Computed values

calcium peroxide (space group Pna21), -3% biaxial strain in the (001) plane by r²SCAN+D3(BJ)-ATM => energy difference ΔE with respect to the unstrained lattice 11.58 meV per atom, average in-plane normal stress (+ tensile, − compressive) -5.035 GPa
Sc2ZnGeN4 (space group I-4), +2.4% biaxial strain in the (110) plane by PBEsol => energy difference ΔE with respect to the unstrained lattice 10.52 meV per atom, average in-plane normal stress (+ tensile, − compressive) 5.627 GPa
silver lanthanum molybdate (space group I-4), +1.5% biaxial strain in the (001) plane by r²SCAN+rVV10 => energy difference ΔE with respect to the unstrained lattice 2.776 meV per atom, average in-plane normal stress (+ tensile, − compressive) 2.111 GPa
Ge3Si (space group Pmma), +3% biaxial strain in the (010) plane, other dimensions held by GFN1-xTB (tight binding) => energy difference ΔE with respect to the unstrained lattice 20.03 meV per atom, average in-plane normal stress (+ tensile, − compressive) 4.039 GPa
Zn2HgCdSe4 (space group P3m1), +4.5% shear strain between [11-20] and [1-100] by PET-OMAD-S (machine-learned potential) => energy difference ΔE with respect to the unstrained lattice 2.780 meV per atom, shear stress 0.767 GPa
Cu2Hf (space group P6/mmm), +1.5% biaxial strain in the (0001) plane by r²SCAN+SOC (remark: doubtful) => energy difference ΔE with respect to the unstrained lattice 5.589 meV per atom
AuPd3 (space group I4/mmm), -0.75% biaxial strain in the (100) plane by PET-OMat-S (machine-learned potential) => energy difference ΔE with respect to the unstrained lattice 0.492 meV per atom, average in-plane normal stress (+ tensile, − compressive) -0.671 GPa
Sn2Cd2AsSb3 (space group C2), -1.5% uniaxial strain along [100] by GAM => energy difference ΔE with respect to the unstrained lattice 1.179 meV per atom, axial stress under uniaxial loading (tensile positive) -0.609 GPa
zinc-blende ZnSe (space group F-43m), +3% uniaxial strain along [001] by PBEsol => energy difference ΔE with respect to the unstrained lattice 3.192 meV per atom, axial stress under uniaxial loading (tensile positive) 1.579 GPa
3C-SiC (space group F-43m), +1.5% biaxial strain in the (111) plane by WC => energy difference ΔE with respect to the unstrained lattice 8.104 meV per atom, average in-plane normal stress (+ tensile, − compressive) 8.263 GPa
YSc5WO12 (space group P1), -1% biaxial strain in the (001) plane by PET-OMAD-S (machine-learned potential) => energy difference ΔE with respect to the unstrained lattice 2.070 meV per atom, average in-plane normal stress (+ tensile, − compressive) -2.912 GPa
dehydroxylated pyrophyllite (Al2Si4O11) (space group P-1), +0.75% uniaxial strain along [010] by SevenNet-l3i5+D3(BJ) (machine-learned potential) => energy difference ΔE with respect to the unstrained lattice 0.354 meV per atom, axial stress under uniaxial loading (tensile positive) 1.159 GPa